{"compound": "Ca2AuAs", "space_group": "Fm-3m", "system": "197Au Mössbauer spectrum", "method": "r²SCAN", "quadrupolar splitting for Au [mm/s]": 0.00}
{"compound": "cubic Cu4AuBi", "space_group": "F-43m", "system": "197Au Mössbauer parameters", "method": "r²SCAN", "quadrupolar splitting for Au [mm/s]": 0.00}
{"compound": "cubic Ba2PtAu", "space_group": "Fm-3m", "system": "197Au Mössbauer parameters", "method": "r²SCAN", "quadrupolar splitting for Au [mm/s]": 0.00}
{"compound": "cubic SrCaAuSn", "space_group": "F-43m", "system": "197Au Mössbauer parameters", "method": "r²SCAN", "quadrupolar splitting for Au [mm/s]": 0.00}
{"compound": "AuZnGa", "space_group": "F-43m", "system": "197Au Mössbauer spectrum", "method": "r²SCAN", "quadrupolar splitting for Au [mm/s]": 0.00}
{"compound": "ScAgAuIn", "space_group": "F-43m", "system": "197Au Mössbauer spectrum", "method": "r²SCAN", "quadrupolar splitting for Au [mm/s]": 0.00}
{"compound": "cubic YAu2Sn", "space_group": "Fm-3m", "system": "197Au Mössbauer parameters", "method": "r²SCAN", "quadrupolar splitting for Au [mm/s]": 0.00}
{"compound": "LaAuSn", "space_group": "F-43m", "system": "197Au Mössbauer spectrum", "method": "r²SCAN", "quadrupolar splitting for Au [mm/s]": 0.00}
{"compound": "cubic YAu2Zn", "space_group": "Fm-3m", "system": "197Au Mössbauer parameters", "method": "r²SCAN", "quadrupolar splitting for Au [mm/s]": 0.00}
{"compound": "cubic CaLaAuSn", "space_group": "F-43m", "system": "197Au Mössbauer parameters", "method": "r²SCAN", "quadrupolar splitting for Au [mm/s]": 0.00}
{"compound": "cubic PdCuAu2", "space_group": "Fm-3m", "system": "197Au Mössbauer parameters", "method": "r²SCAN", "quadrupolar splitting for Au [mm/s]": 0.00}
{"compound": "cubic HfAgAu2", "space_group": "Fm-3m", "system": "197Au Mössbauer parameters", "method": "r²SCAN", "quadrupolar splitting for Au [mm/s]": 0.00}